According to HSE, As_Al near the interface of Al₂O₃-capped, cation-terminated In₀.₅Ga₀.₅As(001) (2.1 Å into the amorphous Al2O3 from interface 1, the upper cation-terminated (001) face of In0.5Ga0.5As against Al2O3, at a site bonded to 6 O) (remark: one site in one model; one charge is only metastable; this method missed its lab check) has a transition level above valence band of In0.5Ga0.5As (+2/+1) of 0.71 eV, a transition level below conduction band of In0.5Ga0.5As (+2/+1) of -0.19 eV, a transition level above valence band of amorphous Al2O3 (+2/+1) of 2.98 eV and a transition level below conduction band of amorphous Al2O3 (+2/+1) of 2.46 eV.